DFT results

Within WC, ferroelectric lithium tantalate (remark: doubtful) is found to have a hole conductivity effective mass (directional harmonic mean) of 1.880 mₑ.
Ca2GeSiN4 in I-4 was studied in revTPSS (remark: doubtful), where its hole conductivity effective mass (directional harmonic mean) equals 1.022 mₑ.
tetragonal Ag1 C2 Rb1 in P42/mmc was studied in HSE06 (remark: doubtful), where its hole conductivity effective mass (directional harmonic mean) equals 1.246 mₑ.
Within MGGAC, orthorhombic B2 P1 Sb1 in Pmc21 is found to have a hole conductivity effective mass (directional harmonic mean) of 0.327 mₑ.
Within AM05, rhombohedral Cd1 O6 Ti2 Zn1 in R3 ((1,1) superlattice) is found to have a hole conductivity effective mass (directional harmonic mean) of 1.745 mₑ.
Within PBEsol, monoclinic Ir4 Sb4 Sc1 Ta2 Y1 in Pm ((1,1) superlattice) (remark: doubtful: the result may have an error that comes from the set-up or the analysis) is found to have a hole conductivity effective mass (directional harmonic mean) of 0.720 mₑ.
scheelite hafnium germanate was studied in WC (remark: doubtful), where its hole conductivity effective mass (directional harmonic mean) equals 1.383 mₑ.
trigonal Ca1 H6 Mg1 Sr1 in P-3m1 ((2,2) superlattice) was studied in r²SCAN, where its hole conductivity effective mass (directional harmonic mean) equals 0.480 mₑ.
Within r²SCAN, LiHg2InSe2S2 in P-4 (2 + 2 superlattice) is found to have a hole conductivity effective mass (directional harmonic mean) of 0.343 mₑ.
cubic perovskite yttrium orthoaluminate was studied in LDA, where its hole conductivity effective mass (directional harmonic mean) equals 0.725 mₑ.
monoclinic In2 S1 Se1 in P2/m ((1,1) superlattice) was studied in vdW-DF3-opt1 (remark: doubtful: it relaxed to a cell whose proportions differ from the given one's by over 8%), where its hole conductivity effective mass (directional harmonic mean) equals 0.309 mₑ.
Within PBEsol, orthorhombic As1 P1 Sn1 Zn1 in I212121 ((1,1) superlattice) is found to have a hole conductivity effective mass (directional harmonic mean) of 0.071 mₑ.
tetragonal Ag1 Au1 Ga2 S4 in I-4 ((1,1) superlattice) was studied in mTASK, where its hole conductivity effective mass (directional harmonic mean) equals 0.525 mₑ.
Within PBEsol, perovskite-type RbNbO3 in Amm2 (remark: doubtful) is found to have a hole conductivity effective mass (directional harmonic mean) of 1.618 mₑ.
Within PBEsol, rhombohedral Cs2 Cu3 P2 Rb1 in R-3m is found to have a hole conductivity effective mass (directional harmonic mean) of 1.058 mₑ, a G_VRH of 6.27 GPa, a Hill Young's modulus E_H of 17.33 GPa, a single-crystal elastic constant C11 of 36.45 GPa, a single-crystal elastic constant C12 of 12.19 GPa and a single-crystal elastic constant C13 of 19.77 GPa.
Within rSCAN, Ga4P2AsSb in I-4 is found to have a hole conductivity effective mass (directional harmonic mean) of 0.207 mₑ.